{"formula": "hydroxylated α-Al2O3(0001), with 15.3 bridging OH per nm²", "case": "reaction O-H* + SiI4 → O-SiI3* + HI (first ligand exchange), cell area 1.37 nm²", "xc": "r2SCAN+rVV10", "d_Si–O (newly formed bond, final state) [Å]": 1.58}
{"formula": "Si(111), with one Br on each top Si atom", "case": "etch step (*Si)3SiBr + H2O(g) → (*Si)3Si(OH) + HBr(g) (H2O replacing Br), 1.15 nm² cell", "xc": "r2SCAN+rVV10", "bond length d_Si–O in the product for the bond formed in the reaction [Å]": 1.64}
{"formula": "α-cristobalite SiO2(101) with 4.9 single silanols per nm²", "case": "reaction O-H* + SiHMe(OEt)2 → O-SiHMe(OEt)* + EtOH (first ligand exchange), 1.63 nm² cell", "xc": "r2SCAN+rVV10", "d_Si–O (newly formed bond, final state) [Å]": 1.62}